r2SCAN+rVV10 run on AlHMe2 adsorbed on α-cristobalite SiO2(101) with 2.4 OSiMe3 and 2.4 OH per nm², molecular adsorption, coverage 0.61 nm⁻² (remark: distant slab atoms move, so it may depend on the cell's size; one of several forms of this termination) finished: adsorbate charge state from Bader charge analysis (net charge, electron gain negative) = 0.06 e, VL shift upon adsorption = 0.27 eV
rev-vdW-DF2 run on CH₃CH₂OH on F/Ir(111) at an F precoverage of 11.6 atoms/nm², cell cross-section 1.03 nm^2 finished: sum of net atomic Bader charges over the adsorbate = 0.36 e, adsorption-induced work function shift Δφ = -1.27 eV, highest unscaled harmonic adsorbate frequency ω_max = 3061 1/cm
rev-vdW-DF2 run on BH2 adsorbed on Mo(321) finished: sum of net atomic Bader charges over the adsorbate = -0.78 e, adsorbate-induced work function change, one adsorbate per 1.11 nm² = 0.01 eV, highest unscaled harmonic adsorbate frequency ω_max = 1878 1/cm
rev-vdW-DF2 run on CH3CH2CH2 adsorbed on Ni/Si-terminated NiSi(010) (axes b < a < c) finished: sum of net atomic Bader charges over the adsorbate = -0.62 e, adsorbate-induced work function change, one adsorbate per 1.16 nm² = -0.38 eV, highest unscaled harmonic adsorbate frequency ω_max = 3009 1/cm
r2SCAN+rVV10 run on SiH3 adsorbed on Si(100)-(2×1), with one H on each dimer atom, coverage 0.85 per nm², intact (remark: a bond of the surface opens; some Bader basins are ill defined) finished: adsorbate charge state from Bader charge analysis (net charge, electron gain negative) = 0.01 e
rev-vdW-DF2 run on HCl on Cl/Ru(0001) at an Cl precoverage of 7.9 atoms/nm², cell cross-section 1.02 nm^2 finished: sum of net atomic Bader charges over the adsorbate = -0.02 e, adsorption-induced work function shift Δφ = 0.42 eV, highest unscaled harmonic adsorbate frequency ω_max = 2675 1/cm
r2SCAN+rVV10 run on NH₂ adsorbed on fluorinated anatase TiO₂(101), with 5.2 terminal F and 5.2 bridging F per nm², molecular adsorption, coverage 0.86 nm⁻² finished: adsorbate charge state from Bader charge analysis (net charge, electron gain negative) = 0.13 e, VL shift upon adsorption = -0.72 eV, adsorbate magnetic moment, Hirshfeld spin analysis, magnitude = 0.91 μB
r2SCAN+rVV10 run on adsorbed TiI₄ on a fluorinated α-Al₂O₃ (0001) surface carrying 15.3 bridging F atoms per nm², molecular adsorption, coverage 0.73 nm⁻² finished: adsorbate charge state from Bader charge analysis (net charge, electron gain negative) = 0.05 e, VL shift upon adsorption = 0.05 eV
r2SCAN+rVV10 run on BuOH adsorbed on β-Si3N4(0001) with 6.0 F and 6.0 NH per nm², molecular adsorption, coverage 0.67 nm⁻² finished: adsorbate charge state from Bader charge analysis (net charge, electron gain negative) = 0.03 e, VL shift upon adsorption = -0.31 eV
rev-vdW-DF2 run on atomic oxygen adsorbed on the Rh(211) surface at a cyclopentadienyl precoverage of 1.7 nm⁻², cell cross-section 1.78 nm^2 (remark: the search may have missed a lower arrangement of the layer) finished: sum of net atomic Bader charges over the adsorbate = -0.74 e, adsorption-induced work function shift Δφ = 0.13 eV, highest unscaled harmonic adsorbate frequency ω_max = 539 1/cm
rev-vdW-DF2 run on CH₃N(CH)NH₂/Co(0001) finished: sum of net atomic Bader charges over the adsorbate = -0.35 e, adsorbate-induced work function change, one adsorbate per 0.85 nm² = -1.67 eV, highest unscaled harmonic adsorbate frequency ω_max = 3350 1/cm
rev-vdW-DF2 run on N(CH₃)₂/TiSi(210) adsorption system (Si-terminated surface, crystal axes chosen so that b < c < a) finished: sum of net atomic Bader charges over the adsorbate = -0.74 e, adsorbate-induced work function change, one adsorbate per 0.97 nm² = -0.65 eV, highest unscaled harmonic adsorbate frequency ω_max = 3022 1/cm